Calculated properties

At the r²SCAN level, the (110) surface of FeNiZn2 in P4/mmm, no. 123 (5.5 Å thick film) shows a magnetic moment of 0.64 μB per atom.
At the r2SCAN+D3(BJ) level, V2SnPt2Se10 in Cm, no. 8 shows a magnetic moment of 0.16 μB per atom.